DFT results

Q: What does r2SCAN give for a (110)-oriented surface of Mg8Hg7CdZn16S32 [P-42m, #111]?
A: The surface energy is 0.49 J/m².